formula  space group  system  theory  remark  photon energy at which absorption reaches 1 per μm [eV]
Ca3PbSe4  Pmmm  gap: HSE06, wavelength: 589, thickness: 500  r²SCAN with independent particles and HSE06's gap, where absorption reaches 1 per μm  by direct transitions alone, 0.14 eV above the indirect gap  2.58
PbSi23Se48  C2, No. 5  gap: HSE06, wavelength: 589, thickness: 500  r²SCAN with independent particles and HSE06's gap, where absorption reaches 1 per μm  by direct transitions alone, 0.24 eV above the indirect gap  1.76
Ag2GeO3  P212121  gap: HSE06, wavelength: 589, thickness: 500  r²SCAN with independent particles and HSE06's gap, where absorption reaches 1 per μm  -  1.34
BaAl2Se4  Cccm  gap: HSE06, wavelength: 589, thickness: 500  r²SCAN with independent particles and HSE06's gap, where absorption reaches 1 per μm  by direct transitions alone, 0.33 eV above the indirect gap  4.37